a-InGaZnO₄ (cooling rate 270 K/ps), O atom (bonded to 2 In and 2 Ga; 2.65 Å from the defect) at an O vacancy holding two H (charge 0; as two H on metals; the missing O was bonded to 2 In and 2 Ga; nearest metals Ga at 1.8 Å, In at 2.1 Å, Ga at 2.4 Å, In at 2.5 Å and In at 3.6 Å) | DFT-r2SCAN (remark: not checked against measurements; a learned potential made the glass; with the core hole its sign may differ) | initial-state O 1s core-level shift (CLS) from the mean O binding energy in the defect-free film 0.60 eV | ΔEB(O 1s, initial state) with respect to the same site in the defect-free cell 0.31 eV
amorphous InGaZnO_x (In/Ga/Zn molar ratio 1/3/6), O atom (bonded to 1 In and 2 Zn; 2.76 Å from the defect) at an O vacancy holding one H (charge -1; as H on metal; the missing O was bonded to 1 In, 2 Ga and 1 Zn; nearest metals Ga at 1.7 Å, Ga at 1.7 Å, Zn at 1.9 Å, In at 2.6 Å and Ga at 3.2 Å) | DFT-r2SCAN (remark: not checked against measurements; a learned potential made the glass; metals trap two of the electrons, and in HSE06 such forms are almost never as stable as charge +1; without the cell's charged background, about 0.2 eV higher per unit of positive charge; with the core hole its sign may differ) | initial-state O 1s core-level shift (CLS) from the mean O binding energy in the defect-free film -0.46 eV | ΔEB(O 1s, initial state) with respect to the same site in the defect-free cell 0.15 eV
amorphous InGaZnO_x (In/Ga/Zn molar ratio 2/1/1), O atom (neighbours Ga at 1.92 Å (which has 5 O), In at 2.02 Å (5 O), In at 2.03 Å (6 O); 3.75 Å from the defect) at an O vacancy (charge 0; the missing O was bonded to 2 In, 1 Ga and 1 Zn; nearest metals Zn at 1.4 Å, In at 2.3 Å, In at 2.4 Å, Ga at 2.4 Å and Zn at 3.5 Å) | DFT-r2SCAN (remark: not checked against measurements; a learned potential made the glass; it may ionize in a larger cell; with the core hole its sign may differ) | initial-state O 1s core-level shift (CLS) from the mean O binding energy in the defect-free film -0.55 eV | ΔEB(O 1s, initial state) with respect to the same site in the defect-free cell -0.55 eV
amorphous Ga2O3, O atom (neighbours Ga at 1.88 Å (which has 5 O), Ga at 1.92 Å (5 O), Ga at 1.96 Å (5 O)), defect-free, quenched sample 4 | DFT-r2SCAN (remark: not checked against measurements; a learned potential made the glass) | initial-state O 1s core-level shift (CLS) from the mean O binding energy in the defect-free film -0.42 eV
amorphous In-Ga-Zn oxide (In:Ga:Zn = 1:1:2), O atom (neighbours In at 2.13 Å (which has 5 O), In at 2.21 Å (5 O), In at 2.23 Å (6 O), In at 2.27 Å (6 O); 2.52 Å from the defect) at interstitial H (charge -1; as H on metal; nearest metals Zn at 1.5 Å, In at 2.0 Å, In at 3.3 Å, Zn at 3.6 Å and In at 3.7 Å) | DFT-r2SCAN (remark: not checked against measurements; a learned potential made the glass; usually not the lowest form at this charge; includes a lasting rearrangement of the glass; without the cell's charged background, about 0.2 eV higher per unit of positive charge; with the core hole its sign may differ) | initial-state O 1s core-level shift (CLS) from the mean O binding energy in the defect-free film -0.56 eV | ΔEB(O 1s, initial state) with respect to the same site in the defect-free cell -0.62 eV
amorphous InZnO_x (In/Zn = 1/2), O atom (bonded to 3 In and 1 Zn; 3.77 Å from the defect) at an O vacancy holding two H (charge 0; as two H on metals; the missing O was bonded to 4 In; nearest metals In at 2.3 Å, In at 2.6 Å, In at 2.6 Å, In at 2.8 Å and Zn at 3.0 Å) | DFT-r2SCAN (remark: not checked against measurements; a learned potential made the glass; with the core hole its sign may differ) | initial-state O 1s core-level shift (CLS) from the mean O binding energy in the defect-free film -0.03 eV | ΔEB(O 1s, initial state) with respect to the same site in the defect-free cell -0.05 eV
amorphous InGaZnO_x (In/Ga/Zn molar ratio 3/1/1), O atom (bonded to 3 In and 1 Zn; 3.17 Å from the defect) at an O vacancy holding two H (charge 0; as two H on metals; the missing O was bonded to 1 In and 3 Zn; nearest metals Zn at 1.9 Å, Zn at 2.1 Å, In at 2.1 Å, Zn at 2.8 Å and Zn at 3.3 Å) | DFT-r2SCAN (remark: not checked against measurements; a learned potential made the glass; with the core hole its sign may differ) | initial-state O 1s core-level shift (CLS) from the mean O binding energy in the defect-free film -0.08 eV | ΔEB(O 1s, initial state) with respect to the same site in the defect-free cell -0.05 eV
amorphous InGaZnO_x (In/Ga/Zn molar ratio 1/2/1), O atom (of a hydroxyl; neighbours Ga at 1.87 Å (which has 4 O), Zn at 1.98 Å (4 O); H at 0.987 Å; 0.99 Å from the defect) at interstitial H (charge +1; as a hydroxyl; nearest metals Zn at 2.4 Å, Ga at 2.4 Å, In at 2.4 Å, Ga at 2.8 Å and In at 2.8 Å) | DFT-r2SCAN (remark: not checked against measurements; a learned potential made the glass; without the cell's charged background, about 0.2 eV higher per unit of positive charge; with the core hole its sign may differ) | initial-state O 1s core-level shift (CLS) from the mean O binding energy in the defect-free film 0.71 eV | ΔEB(O 1s, initial state) with respect to the same site in the defect-free cell 0.81 eV
amorphous Ga-Zn oxide (Ga:Zn = 1:1), O atom (bonded to 1 Ga and 3 Zn; 2.90 Å from the defect) at interstitial H (charge -1; as H on metal; nearest metals Ga at 1.6 Å, Ga at 2.2 Å, Ga at 3.0 Å, Zn at 3.1 Å and Zn at 3.3 Å) | DFT-r2SCAN (remark: not checked against measurements; a learned potential made the glass; usually not the lowest form at this charge; without the cell's charged background, about 0.2 eV higher per unit of positive charge; with the core hole its sign may differ) | initial-state O 1s core-level shift (CLS) from the mean O binding energy in the defect-free film 0.17 eV | ΔEB(O 1s, initial state) with respect to the same site in the defect-free cell -0.03 eV
amorphous InGaZnO_x (In/Ga/Zn molar ratio 3/2/1), O atom (bonded to 3 In and 1 Ga; 3.03 Å from the defect) at interstitial H (charge +1; as a hydroxyl; nearest metals In at 2.6 Å, Ga at 2.6 Å, In at 2.8 Å, In at 3.1 Å and In at 3.1 Å) | DFT-r2SCAN (remark: not checked against measurements; a learned potential made the glass; includes a lasting rearrangement of the glass; without the cell's charged background, about 0.2 eV higher per unit of positive charge; with the core hole its sign may differ) | initial-state O 1s core-level shift (CLS) from the mean O binding energy in the defect-free film 0.29 eV | ΔEB(O 1s, initial state) with respect to the same site in the defect-free cell -0.02 eV
amorphous In-Ga oxide (In:Ga = 1:1), O atom (bonded to 3 Ga; 2.20 Å from the defect) at interstitial H (charge -1; as a hydroxyl; nearest metals In at 2.7 Å, In at 2.7 Å, Ga at 2.9 Å, In at 3.0 Å and In at 3.0 Å) | DFT-r2SCAN (remark: not checked against measurements; a learned potential made the glass; metals trap two of the electrons, and in HSE06 such forms are almost never as stable as charge +1; without the cell's charged background, about 0.2 eV higher per unit of positive charge; with the core hole its sign may differ) | initial-state O 1s core-level shift (CLS) from the mean O binding energy in the defect-free film 0.12 eV | ΔEB(O 1s, initial state) with respect to the same site in the defect-free cell 0.18 eV
amorphous InGaZnO_x (In/Ga/Zn molar ratio 3/1/2), O atom (neighbours Ga at 1.87 Å (which has 4 O), Zn at 1.96 Å (4 O), Zn at 2.04 Å (4 O), In at 2.17 Å (5 O)), defect-free quenched configuration #1 | DFT-r2SCAN (remark: not checked against measurements; a learned potential made the glass) | initial-state O 1s core-level shift (CLS) from the mean O binding energy in the defect-free film 0.48 eV
amorphous InGaZnO_x (In/Ga/Zn molar ratio 4/2/3), O atom (bonded to 3 In; 3.71 Å from the defect) at an O vacancy (charge 0; the missing O was bonded to 1 In, 1 Ga and 1 Zn; nearest metals Ga at 1.6 Å, Zn at 1.7 Å, In at 2.3 Å, In at 3.0 Å and Zn at 3.1 Å) | DFT-r2SCAN (remark: not checked against measurements; a learned potential made the glass; with the core hole its sign may differ) | initial-state O 1s core-level shift (CLS) from the mean O binding energy in the defect-free film -0.42 eV | ΔEB(O 1s, initial state) with respect to the same site in the defect-free cell 0.06 eV
amorphous Ga-Zn oxide (Ga:Zn = 2:1), O atom (bonded to 1 Ga and 2 Zn; 3.50 Å from the defect) at interstitial H (charge +1; as a hydroxyl; nearest metals Zn at 2.3 Å, Ga at 2.4 Å, Zn at 2.6 Å, Zn at 2.8 Å and Ga at 3.1 Å) | DFT-r2SCAN (remark: not checked against measurements; a learned potential made the glass; without the cell's charged background, about 0.2 eV higher per unit of positive charge; with the core hole its sign may differ) | initial-state O 1s core-level shift (CLS) from the mean O binding energy in the defect-free film -0.77 eV | ΔEB(O 1s, initial state) with respect to the same site in the defect-free cell 0.05 eV
amorphous InGaZnO_x (In/Ga/Zn molar ratio 4/1/1), O atom (bonded to 2 In and 2 Zn; 3.29 Å from the defect) at an O vacancy (charge 0; the missing O was bonded to 3 In; nearest metals In at 1.5 Å, In at 1.9 Å, In at 2.9 Å, In at 3.5 Å and In at 3.7 Å) | DFT-r2SCAN (remark: not checked against measurements; a learned potential made the glass; the structure isn't a minimum in HSE06; with the core hole its sign may differ) | initial-state O 1s core-level shift (CLS) from the mean O binding energy in the defect-free film 0.00 eV | ΔEB(O 1s, initial state) with respect to the same site in the defect-free cell -0.16 eV
amorphous InGaZnO_x (In/Ga/Zn molar ratio 2/2/1), O atom (bonded to 2 In and 2 Ga; 3.46 Å from the defect) at interstitial H (charge -1; as a hydroxyl; nearest metals Zn at 2.2 Å, In at 2.5 Å, In at 2.6 Å, Ga at 2.7 Å and Zn at 2.7 Å) | DFT-r2SCAN (remark: not checked against measurements; a learned potential made the glass; metals trap two of the electrons, and in HSE06 such forms are almost never as stable as charge +1; includes a lasting rearrangement of the glass; without the cell's charged background, about 0.2 eV higher per unit of positive charge; with the core hole its sign may differ) | initial-state O 1s core-level shift (CLS) from the mean O binding energy in the defect-free film 0.93 eV | ΔEB(O 1s, initial state) with respect to the same site in the defect-free cell 0.22 eV